Within r2SCAN, Ba2Cu3AgO4 (space group C2/m) is found to have a volume of 17.0 Å³ per atom.